First-principles data

rhombohedral Ni<sub>5</sub>Sn intermetallic (space group R32), neutral Sn-on-Ni antisite defect (next to 10 Ni and 2 Sn), 24-atom host supercell
functional: BLYP
density of states within about 0.4 eV of the Fermi energy: 1.223 states/eV per atom
max. atomic spin moment m<sub>s</sub>: 0.006 μB

tetragonal NbPd<sub>9</sub>Ag<sub>2</sub> intermetallic (space group P4/mmm), Pt replacing Pd (site 1 of 4), on 1 of 18 sublattice sites
functional: r²SCAN+SOC
density of states within about 0.4 eV of the Fermi energy: 0.763 states/eV per atom

triclinic Ag1 B1 Se2 (space group P1)
functional: HSE
theoretical largest gap near E<sub>F</sub>: 1.813 eV
theoretical ε(lowest unoccupied) − ε(highest occupied): 1.813 eV

Se1 Te1 Zr1, neutral vacancy on the Te sublattice in a sheet, pure-element reservoirs, 48-atom supercell
functional: GGA-PBEsol
defect formation enthalpy ΔH<sub>f</sub>: 1.96 eV

TaFeSi (space group Pnma)
functional: r²SCAN+SOC
density of states within about 0.4 eV of the Fermi energy: 0.637 states/eV per atom

orthorhombic AlVO<sub>4</sub> (aluminum vanadium oxide) (space group Pnc2), N replacing O (next to 2 Al and 1 V), on 1 of 16 sublattice sites
functional: r²SCAN+D3(BJ)-ATM
remark: doubtful: it includes the strain energy of another functional's geometry
substitution energy E<sub>sub</sub>: 4.76 eV

trigonal TiWP<sub>2</sub> (titanium tungsten phosphide) (space group P-3m1), (10-10) slab, film 11.0 angstroms in thickness
functional: TM
remark: doubtful: it includes the strain energy of another functional's geometry
surface formation energy: 1.97 J/m²

rhombohedral Sc<sub>2</sub>Rh<sub>4</sub>ZnSn intermetallic (space group R-3m), (10-10) slab, film 6.4 angstroms in thickness
functional: optPBE-vdW
WF: 4.12 eV